Sb_Hf (4-fold site) in ordered Hf₀.₅Zr₀.₅S₁.₅Te₀.₅ (P2/m, monoclinic) (substitution level 1/4) was studied in HSE06+D3(BJ) (remark: doubtful), where its net spin moment of the cell equals 0.000 μB and its largest spin moment on one atom equals 0.000 μB.

Within LDA, the (110) facet of LaNiCu₂ (P1̄, triclinic) (film 12.1 angstroms in thickness) is found to have a density of states within about 0.2 eV of the Fermi level of 0.519 states/eV per atom.

Within WC, BaAgBiSe3 (P21/m) (remark: doubtful) is found to have a hole mass (harmonic mean over directions) of 1.234 m_e.

As measured, undoped Sr2FeNbO6 (cubic double perovskite, Fm-3m) has a band gap of 2.06 eV. Within HSE12, Sr_Nb[0] in strontium iron niobate (P2₁/c, monoclinic) (periodic cell with 40 atoms) (remark: not the ground state) is found to have a calculated widest gap near the Fermi level of 1.815 eV, a calculated gap between filled and empty levels of 1.815 eV and a net spin moment of the cell of 17 μB.